Calculated properties

r²SCAN+rVV10 gives AlNbCl₈ in Cmcm an electron mass parallel to the a-axis of 6.3 mₑ, an electron effective mass me* along the c direction of 8.2 mₑ and an electron effective mass me* along the b direction of 13 mₑ.

r²SCAN+U predicts that PdCrSbO6 in P42nm has a mn* parallel to the (001) plane of 0.81 mₑ and an electron effective mass me* along the c direction of 4.6 mₑ.

r²SCAN+rVV10 predicts that La₂SbN in Pnma has an electron effective mass me* along the b direction of 0.16 mₑ, an electron mass parallel to the a-axis of 1.1 mₑ and an electron effective mass me* along the c direction of 6.2 mₑ.

r²SCAN+rVV10 gives K₂HfBr₅Cl in I4mm a mn* parallel to the (001) plane of 0.99 mₑ and an electron effective mass me* along the c direction of 21 mₑ.

r²SCAN+rVV10 predicts that C8H8FNO in Cc has a me* at 2° from the (100) plane normal of 0.79 mₑ, an electron mass 2° off the c-axis of 1.4 mₑ and an electron effective mass me* along the b direction of 3.5 mₑ.

r²SCAN gives hexagonal BaH₂ a mn* parallel to the (001) plane of 0.55 mₑ and an electron effective mass me* along the c direction of 0.32 mₑ.

r²SCAN+rVV10 gives C4H8N10O2 in P-1 an electron effective mass at 13° from [111̄] of 3.2 mₑ, an electron effective mass at 17° from [11̄0] of 13 mₑ and an electron effective mass at 6° from [101] of 24 mₑ.

r²SCAN+U gives Fe₃O₂F₄ in Pm an electron effective mass me* along the b direction of 21 mₑ, an effective electron mass at 8° to the ab-plane normal of 36 mₑ and a me* at 8° from a of 48 mₑ.